LaNb2Al4 intermetallic [I4/mmm]
functional: WC
ΔHf: -0.36 eV atom⁻¹

sodium lithium gold iodide (NaLi2AuI4) [I-42m]
functional: SevenNet-0 (machine-learned potential)
ΔHf: -1.02 eV atom⁻¹

LaCu2Zn3 intermetallic [P6/mmm]
functional: rev-vdW-DF2
remark: doubtful: it includes the strain energy of another functional's geometry
ΔHf: -0.31 eV atom⁻¹

Na3H2At [I4/mmm]
functional: r²SCAN
ΔHf: -0.66 eV atom⁻¹

ordered Ga0.25Al0.75N [C2/m]
functional: rVV10
remark: doubtful: it includes the strain energy of another functional's geometry
ΔHf: -0.93 eV atom⁻¹

InGa2TeSSe [Cm]
functional: rVV10
ΔHf: -0.46 eV atom⁻¹

Y3Pt2CuAl3 intermetallic [P-62m]
functional: r2SCAN+rVV10
ΔHf: -0.96 eV atom⁻¹

ytterbium manganese antimonide (YbMn2Sb2) [P-3m1]
functional: r²SCAN
ΔHf: -0.64 eV atom⁻¹

La6Sn3O2 [I4/mmm]
functional: LDA
remark: doubtful: it includes the strain energy of another functional's geometry
ΔHf: -1.63 eV atom⁻¹

Ta2Ti2Ir3Rh intermetallic [Fmmm]
functional: r²SCAN
ΔHf: -0.72 eV atom⁻¹

AuGaSTe [Cc]
functional: HSE
ΔHf: -0.40 eV atom⁻¹

BaSrGe4As4 [P2/m]
functional: LDA
ΔHf: -0.45 eV atom⁻¹

LaSe2Cl2 [C2/m]
functional: optPBE-vdW
ΔHf: -1.67 eV atom⁻¹

magnesium mercury zinc sulfide (Mg2HgZnS4) [R3m]
functional: LDA
remark: doubtful: it includes the strain energy of another functional's geometry
ΔHf: -1.01 eV atom⁻¹

Ga7As4Sb3 [R3m]
functional: GAM
ΔHf: -0.22 eV atom⁻¹

yttrium tungsten boride (YWB4) [P6/mmm]
functional: HSE
remark: doubtful: it includes the strain energy of another functional's geometry
ΔHf: -0.48 eV atom⁻¹